Simulation summary

orthorhombic PaSc2Fe2 (Immm)
functional: r2SCAN
orbital-resolved DOS at E_F for Pa 6d (eV⁻¹ per Pa atom): 0.40
orbital-resolved DOS at E_F for Pa 5f (eV⁻¹ per Pa atom): 0.33
orbital-resolved DOS at E_F for Sc 3d (eV⁻¹ per Sc atom): 0.46
orbital-resolved DOS at E_F for Fe 3d (eV⁻¹ per Fe atom): 0.46

monoclinic La8Au2Si (C2/m)
functional: r2SCAN
orbital-resolved DOS at E_F for La 5d (eV⁻¹ per La atom): 0.91
orbital-resolved DOS at E_F for La 4f (eV⁻¹ per La atom): 0.12
orbital-resolved DOS at E_F for Au 5d (eV⁻¹ per Au atom): 0.065
orbital-resolved DOS at E_F for Si 3p (eV⁻¹ per Si atom): 0.29

monoclinic La6SiSb2Te3 (C2/m)
functional: r²SCAN+rVV10
orbital-resolved DOS at E_F for La 5d (eV⁻¹ per La atom): 0.59
orbital-resolved DOS at E_F for La 4f (eV⁻¹ per La atom): 0.082
orbital-resolved DOS at E_F for Si 3p (eV⁻¹ per Si atom): 0.098
orbital-resolved DOS at E_F for Sb 5s (eV⁻¹ per Sb atom): 0.002
orbital-resolved DOS at E_F for Sb 5p (eV⁻¹ per Sb atom): 0.079
orbital-resolved DOS at E_F for Te 5s (eV⁻¹ per Te atom): 0.002

tetragonal MgAgSn (I4/mmm)
functional: r2SCAN
orbital-resolved DOS at E_F for Ag 4d (eV⁻¹ per Ag atom): 0.026
orbital-resolved DOS at E_F for Sn 5s (eV⁻¹ per Sn atom): 0.086
orbital-resolved DOS at E_F for Sn 5p (eV⁻¹ per Sn atom): 0.42

cubic YAg3 (Pm-3n)
functional: r2SCAN
orbital-resolved DOS at E_F for Y 4d (eV⁻¹ per Y atom): 0.051
orbital-resolved DOS at E_F for Ag 4d (eV⁻¹ per Ag atom): 0.006

monoclinic TlCu3Br8 (Pm)
functional: r²SCAN+U+rVV10
orbital-resolved DOS at E_F for Tl 6s (eV⁻¹ per Tl atom): 0.11
orbital-resolved DOS at E_F for Tl 6p (eV⁻¹ per Tl atom): 0.007
orbital-resolved DOS at E_F for Cu 3d (eV⁻¹ per Cu atom): 0.58
orbital-resolved DOS at E_F for Br 4p (eV⁻¹ per Br atom): 0.28

tetragonal Zr2NiCu3Si4 (P-4m2)
functional: r2SCAN
orbital-resolved DOS at E_F for Zr 4d (eV⁻¹ per Zr atom): 0.57
orbital-resolved DOS at E_F for Ni 3d (eV⁻¹ per Ni atom): 0.27
orbital-resolved DOS at E_F for Cu 3d (eV⁻¹ per Cu atom): 0.059
orbital-resolved DOS at E_F for Si 3p (eV⁻¹ per Si atom): 0.13

Ni2Rh (C2/c)
functional: r2SCAN
orbital-resolved DOS at E_F for Ni 3d (eV⁻¹ per Ni atom): 0.84
orbital-resolved DOS at E_F for Rh 4d (eV⁻¹ per Rh atom): 0.68

commensurate CDW 1T-TaSe2 (P-1)
functional: r²SCAN+rVV10
orbital-resolved DOS at E_F for Ta 5d (eV⁻¹ per Ta atom): 0.38
orbital-resolved DOS at E_F for Se 4p (eV⁻¹ per Se atom): 0.076

BaSr6Mg6 (Immm)
functional: r2SCAN
orbital-resolved DOS at E_F for Ba 5d (eV⁻¹ per Ba atom): 1.19
orbital-resolved DOS at E_F for Sr 4d (eV⁻¹ per Sr atom): 1.23

tetragonal Zn3GaAl12 (P4/mmm)
functional: r2SCAN
orbital-resolved DOS at E_F for Zn 3d (eV⁻¹ per Zn atom): 0.019
orbital-resolved DOS at E_F for Ga 4s (eV⁻¹ per Ga atom): 0.083
orbital-resolved DOS at E_F for Ga 4p (eV⁻¹ per Ga atom): 0.26
orbital-resolved DOS at E_F for Al 3p (eV⁻¹ per Al atom): 0.25

rhombohedral YMg2Au4Zn (R-3m)
functional: r2SCAN
orbital-resolved DOS at E_F for Y 4d (eV⁻¹ per Y atom): 1.05
orbital-resolved DOS at E_F for Au 5d (eV⁻¹ per Au atom): 0.072
orbital-resolved DOS at E_F for Zn 3d (eV⁻¹ per Zn atom): 0.006

monoclinic Sr2MgPd2 (C2/m)
functional: r2SCAN
orbital-resolved DOS at E_F for Sr 4d (eV⁻¹ per Sr atom): 0.46
orbital-resolved DOS at E_F for Pd 4d (eV⁻¹ per Pd atom): 0.11

rhombohedral MgAg6Zn8 (R-3)
functional: r2SCAN
orbital-resolved DOS at E_F for Ag 4d (eV⁻¹ per Ag atom): 0.036
orbital-resolved DOS at E_F for Zn 3d (eV⁻¹ per Zn atom): 0.005

monoclinic Sr3Pd3Ga (C2/m)
functional: r2SCAN
orbital-resolved DOS at E_F for Sr 4d (eV⁻¹ per Sr atom): 0.35
orbital-resolved DOS at E_F for Pd 4d (eV⁻¹ per Pd atom): 0.14
orbital-resolved DOS at E_F for Ga 4s (eV⁻¹ per Ga atom): 0.060
orbital-resolved DOS at E_F for Ga 4p (eV⁻¹ per Ga atom): 0.68

tetragonal CaZn6Al (P4/mmm)
functional: r2SCAN
orbital-resolved DOS at E_F for Ca 3d (eV⁻¹ per Ca atom): 0.51
orbital-resolved DOS at E_F for Zn 3d (eV⁻¹ per Zn atom): 0.008
orbital-resolved DOS at E_F for Al 3p (eV⁻¹ per Al atom): 0.51

SrPdPtSn (R3m)
functional: r2SCAN
orbital-resolved DOS at E_F for Sr 4d (eV⁻¹ per Sr atom): 0.28
orbital-resolved DOS at E_F for Pd 4d (eV⁻¹ per Pd atom): 0.24
orbital-resolved DOS at E_F for Pt 5d (eV⁻¹ per Pt atom): 0.29
orbital-resolved DOS at E_F for Sn 5s (eV⁻¹ per Sn atom): 0.037
orbital-resolved DOS at E_F for Sn 5p (eV⁻¹ per Sn atom): 0.65

cubic La12Rh6Sn (Im-3)
functional: r2SCAN
orbital-resolved DOS at E_F for La 5d (eV⁻¹ per La atom): 0.68
orbital-resolved DOS at E_F for La 4f (eV⁻¹ per La atom): 0.053
orbital-resolved DOS at E_F for Rh 4d (eV⁻¹ per Rh atom): 0.21
orbital-resolved DOS at E_F for Sn 5s (eV⁻¹ per Sn atom): 0.003
orbital-resolved DOS at E_F for Sn 5p (eV⁻¹ per Sn atom): 0.28

CaMg3Ag4 (P4/mmm)
functional: r2SCAN
orbital-resolved DOS at E_F for Ca 3d (eV⁻¹ per Ca atom): 0.57
orbital-resolved DOS at E_F for Ag 4d (eV⁻¹ per Ag atom): 0.029

rhombohedral LaNiRh4Sn2 (R-3m)
functional: r2SCAN
orbital-resolved DOS at E_F for La 5d (eV⁻¹ per La atom): 0.74
orbital-resolved DOS at E_F for La 4f (eV⁻¹ per La atom): 0.060
orbital-resolved DOS at E_F for Ni 3d (eV⁻¹ per Ni atom): 1.29
orbital-resolved DOS at E_F for Rh 4d (eV⁻¹ per Rh atom): 0.50
orbital-resolved DOS at E_F for Sn 5s (eV⁻¹ per Sn atom): 0.032
orbital-resolved DOS at E_F for Sn 5p (eV⁻¹ per Sn atom): 0.25

C14 NbCo2 (P6_3/mmc)
functional: r2SCAN
orbital-resolved DOS at E_F for Nb 4d (eV⁻¹ per Nb atom): 0.98
orbital-resolved DOS at E_F for Co 3d (eV⁻¹ per Co atom): 1.17

rhombohedral Ca4PtAu2 (R-3m)
functional: r2SCAN
orbital-resolved DOS at E_F for Ca 3d (eV⁻¹ per Ca atom): 0.58
orbital-resolved DOS at E_F for Pt 5d (eV⁻¹ per Pt atom): 0.067
orbital-resolved DOS at E_F for Au 5d (eV⁻¹ per Au atom): 0.029

orthorhombic ScCrSi (Pnma)
functional: r2SCAN
orbital-resolved DOS at E_F for Sc 3d (eV⁻¹ per Sc atom): 0.44
orbital-resolved DOS at E_F for Cr 3d (eV⁻¹ per Cr atom): 0.33
orbital-resolved DOS at E_F for Si 3p (eV⁻¹ per Si atom): 0.13

cubic MnCo3C (Pm-3m)
functional: r2SCAN
orbital-resolved DOS at E_F for Mn 3d (eV⁻¹ per Mn atom): 0.14
orbital-resolved DOS at E_F for Co 3d (eV⁻¹ per Co atom): 0.49
orbital-resolved DOS at E_F for C 2p (eV⁻¹ per C atom): 0.39

orthorhombic Ti3NbIr2 (Cmmm)
functional: r2SCAN
orbital-resolved DOS at E_F for Ti 3d (eV⁻¹ per Ti atom): 0.45
orbital-resolved DOS at E_F for Nb 4d (eV⁻¹ per Nb atom): 0.75
orbital-resolved DOS at E_F for Ir 5d (eV⁻¹ per Ir atom): 0.13

Y2MgAu4Al3 (P-4m2)
functional: r2SCAN
orbital-resolved DOS at E_F for Y 4d (eV⁻¹ per Y atom): 1.05
orbital-resolved DOS at E_F for Au 5d (eV⁻¹ per Au atom): 0.096
orbital-resolved DOS at E_F for Al 3p (eV⁻¹ per Al atom): 0.48

orthorhombic V14WAl (Cmmm)
functional: r2SCAN
orbital-resolved DOS at E_F for V 3d (eV⁻¹ per V atom): 0.94
orbital-resolved DOS at E_F for W 5d (eV⁻¹ per W atom): 0.40
orbital-resolved DOS at E_F for Al 3p (eV⁻¹ per Al atom): 0.25

tetragonal Sc2MnGe2 (P4/mbm)
functional: r2SCAN
orbital-resolved DOS at E_F for Sc 3d (eV⁻¹ per Sc atom): 0.56
orbital-resolved DOS at E_F for Mn 3d (eV⁻¹ per Mn atom): 0.38
orbital-resolved DOS at E_F for Ge 4s (eV⁻¹ per Ge atom): 0.014
orbital-resolved DOS at E_F for Ge 4p (eV⁻¹ per Ge atom): 0.17

monoclinic V3W2 (C2/m)
functional: r2SCAN
orbital-resolved DOS at E_F for V 3d (eV⁻¹ per V atom): 1.19
orbital-resolved DOS at E_F for W 5d (eV⁻¹ per W atom): 0.50

tetragonal TiCuGeAs (P4/nmm)
functional: r2SCAN
orbital-resolved DOS at E_F for Ti 3d (eV⁻¹ per Ti atom): 0.52
orbital-resolved DOS at E_F for Cu 3d (eV⁻¹ per Cu atom): 0.040
orbital-resolved DOS at E_F for Ge 4s (eV⁻¹ per Ge atom): 0.022
orbital-resolved DOS at E_F for Ge 4p (eV⁻¹ per Ge atom): 0.11
orbital-resolved DOS at E_F for As 4s (eV⁻¹ per As atom): 0.003
orbital-resolved DOS at E_F for As 4p (eV⁻¹ per As atom): 0.097

orthorhombic BaCaRh2In4 (Amm2)
functional: r2SCAN
orbital-resolved DOS at E_F for Ba 5d (eV⁻¹ per Ba atom): 0.34
orbital-resolved DOS at E_F for Ca 3d (eV⁻¹ per Ca atom): 0.25
orbital-resolved DOS at E_F for Rh 4d (eV⁻¹ per Rh atom): 0.45
orbital-resolved DOS at E_F for In 5s (eV⁻¹ per In atom): 0.051
orbital-resolved DOS at E_F for In 5p (eV⁻¹ per In atom): 0.42

CaLa2Ga2 (P4/mbm)
functional: r2SCAN
orbital-resolved DOS at E_F for Ca 3d (eV⁻¹ per Ca atom): 0.45
orbital-resolved DOS at E_F for La 5d (eV⁻¹ per La atom): 0.92
orbital-resolved DOS at E_F for La 4f (eV⁻¹ per La atom): 0.096
orbital-resolved DOS at E_F for Ga 4s (eV⁻¹ per Ga atom): 0.008
orbital-resolved DOS at E_F for Ga 4p (eV⁻¹ per Ga atom): 0.76